zincblende GaAs, complex of a vacant gallium site and oxygen substituting for arsenic, ground-state configuration in each charge state by HSE06 -> relaxation volume (charge -2, Fermi level at the valence band top) -31.3 Å³, relaxation volume (charge -2, Fermi level at the conduction band bottom) -69.1 Å³, slope of the formation energy with tensile biaxial strain in the (001) plane (charge -2, Fermi level at the valence band top) 162 meV/%, slope of the formation energy with tensile strain under uniaxial stress along [110] (charge -2, Fermi level at the valence band top, minimum over orientations) 48 meV/%, slope of the formation energy with tensile strain under uniaxial stress along [110] (charge -2, Fermi level at the valence band top, maximum over orientations) 110 meV/%
HfO2 in non-crystalline form, one He atom, guest in the most stable position of one cell, its centre 2.35 Å from the nearest atom of the empty glass, nearest guest–host pair He–O at 2.40 Å by r2SCAN on r2SCAN+rVV10 geometries (remark: not checked against measurements; a learned potential made the glass) -> solution energy (from the free gas, negative if bound) 0.26 eV
gaseous Al(tBu)2, name: bis(tert-butyl)aluminium by binary-encounter-Bethe (BEB) theory on Hartree-Fock orbitals with an ωB97M-V threshold (remark: not checked against measurements) -> total electron-impact ionization cross section at 8 eV 0.466 Å², total electron-impact ionization cross section at 10 eV 1.13 Å², total electron-impact ionization cross section at 12 eV 1.92 Å², total electron-impact ionization cross section at 15 eV 4.15 Å², total electron-impact ionization cross section at 20 eV 9.67 Å², total electron-impact ionization cross section at 30 eV 17.7 Å²
a-InGaZnO4 (low density, 4.75 g/cc), In atom (neighbours O at 2.13, 2.14, 2.14, 2.23 and 2.29 Å; H at 1.90 Å; nearest metal Zn at 2.99 Å; 1.9 Å from the defect) at interstitial H (charge -1; as H on metal; nearest metals In at 1.9 Å, In at 1.9 Å, Ga at 3.2 Å, Ga at 3.2 Å and Zn at 3.3 Å) by HSE06 ΔSCF on r2SCAN geometries (remark: not checked against measurements; a learned potential made the glass; usually not the lowest form at this charge; includes a lasting rearrangement of the glass; without the cell's charged background, about 0.2 eV higher per unit of positive charge) -> core-level In 3d binding-energy shift (relative to its element's mean in the defect-free film) -0.28 eV
decomposition of surface-bound HCOO to surface-bound HCO and oxygen adatom on Ru(10-11) by rev-vdW-DF2 -> O-C distance in the transition state (breaking bond) 1.88 Å, magnitude of the transition state's imaginary frequency (rigid slab) 406 cm-1, net Bader charge on the adsorbate in the transition state -1.10 e, zero-point correction to the forward barrier -0.09 eV
Zr2Al (I4/mcm), r2SCAN structure by LAK -> ballistic conductance per area (across the (001) plane) 0.607 ×10¹⁵ S/m², ballistic conductance per area (across the (100) plane) 0.467 ×10¹⁵ S/m², ballistic conductance per area (across the (110) plane) 0.468 ×10¹⁵ S/m², ballistic conductance per area (across the (101) plane) 0.619 ×10¹⁵ S/m², ballistic conductance per area (across the (111) plane) 0.587 ×10¹⁵ S/m²
the gas-phase ion-pair formation e⁻ + GeFBr → GeF⁺ + Br⁻ + e⁻ by r2SCAN-D4//ωB97X-D3(BJ) (remark: not checked against measurements) -> thermochemical threshold energy at 0 K 8.02 eV
Si(001)-(2×1):H surface, apart from the reacting sites, reaction SiHCl3(g) → SiHCl2* + Cl* (dissociative adsorption; SiHCl2 goes to the As atom and Cl to the Si atom) at the two atoms of one dimer (bare Si and bare As), surface supercell of 2.36 nm² by HSE06-D3(BJ)//r2SCAN+rVV10 (remark: r2SCAN+rVV10 missed its lab check on barriers; its electronic state is in doubt) -> reverse barrier 1.00 eV
gaseous LuH, name: lutetium monohydride by ωB97M-V//ωB97X-D3(BJ) (remark: not checked against measurements) -> vertical ionization energy 6.81 eV, adiabatic ionization energy 6.80 eV
freestanding (100)-oriented Hf0.5Zr0.5O2 thin film 12 cation layers thick, cut from the ferroelectric orthorhombic Pca2_1 phase, spontaneous polarization along c, Hf/Zr/Hf/Zr plane sequence, bare slab by one-shot HSE06 on r2SCAN+rVV10 orbitals and geometries (remark: this method missed its lab check; the k-mesh can miss a band edge) -> ionisation energy (from the bulk band edge, polarization's positive face) 8.42 eV, ionisation energy (from the bulk band edge, polarization's negative face) 8.88 eV
initially clean Al(111) after adsorption of 14.5 F atoms per nm², reaction 1/2 F2(g) → F(surface), cell area 0.83 nm² by rev-vdW-DF2//r2SCAN+rVV10 (remark: r2SCAN+rVV10 missed its lab check; a rebuilt layer, which a real surface needn't reach) -> mean reaction energy (from zero up to this coverage) -4.50 eV, mean reaction energy (from 10.9 per nm² up to this coverage) -4.70 eV
the sublimation 1/4 Zn4(OCH2tBu)4(Et)4(s) → ZnC7H16O(g), molecular crystal, space group P42/n, 2 formula units per primitive cell by rev-vdW-DF2 (remark: this method missed its lab check on differences between like compounds; probably too high, as the crystal has no thermal expansion or disorder; a very soft mode may overstate the entropy and pressure) -> sublimation entropy at 298 K and 1 bar 235 J/(mol K)